In experiments on Mg2SnS4 (Pnma), the density is 3.237 g/cm³ (orthorhombic, single crystal, calculated from X-ray cell). At the DFT (r2SCAN) level, olivine-type Mg₂SnS₄ shows a density of 3.21 g/cm³, an energy above competing phases of 10 meV/atom and a cohesive energy of 3.80 eV/atom.

According to DFT (r2SCAN), Zr₆ZnBi₂ [P-62m, hexagonal] has a formation energy of -0.4 eV/atom.

At the DFT (r2SCAN) level, a (211)-oriented chalcopyrite CdSnP₂ surface [I-42d, tetragonal] shows a surface energy of 0.7 J/m2.

At the r2SCAN+rVV10 level, Na2BaS2 [P-3m1] shows a volume of 27 Å³/atom.

According to DFT (r2SCAN), a (101)-oriented Sr₃Al₂P₄ surface [C2/c, monoclinic] has an ionization potential of 3.9 eV.

According to DFT (PBEsol), TiV₇ [R-3m, rhombohedral] has a theoretical band gap of 0.0 eV.

According to PBEsol+DMFT at 600 K with a fixed double counting, paramagnetic, Mn₃GaN [Pm-3m, cubic] has a paramagnet's gap by DMFT of 0.0 eV, a largest instantaneous local moment along one axis by DMFT of 3.28 μB and a paramagnet's largest lasting local moment along one axis by DMFT of 2.95 μB.

At the r2SCAN+rVV10 level, In₅As₃S₃ [Cm, monoclinic] shows a density of 4.92 g/cm³, an energy above competing phases of 38 meV/atom and a cohesive energy of 3.39 eV/atom.

At the DFT (r2SCAN) level, Na₂W₂O₇ [Cmc2₁, orthorhombic] shows a shear modulus of 48 GPa and a Young's modulus of 122 GPa.

According to DFT (r2SCAN), a (131)-oriented V₂Cr₂C₃ surface [Cmcm, orthorhombic] has a surface energy of 2.2 J/m2.

According to rev-vdW-DF2, P2Cl4 [P21/c] has a lattice energy of 68.9 kJ/mol.

At the DFT (r2SCAN) level, SmFe2Al [Pmma] shows a formation energy of -0.2 eV/atom.